DFT results

- GaAs, Sr_{Ga} defect, charge -1, Sr relaxed off the site: PBEsol (remark: from a small supercell, whose images affect the defect strongly; rough, as an atom is too loosely held to be harmonic) on-site IFC of Sr (softest axis) 4.3 eV/Å², on-site force constant of Sr along the intermediate principal axis 4.3 eV/Å², Sr self-force constant along the stiffest principal axis 9.1 eV/Å²